Computed values

ZnNiGeO4 (Imma, No. 74) | r2SCAN+U | magnetization M: 0.00 Bohr magnetons per atom
Au2MoS4 (P6_3/mmc, No. 194) | r2SCAN+rVV10 | volumetric mass density: 7.70 g/cm^3 | energy relative to competing phases: 280 meV atom⁻¹ | energy of cohesion: 3.90 eV atom⁻¹ | electronic DOS g(E_F): 0.37 per eV per atom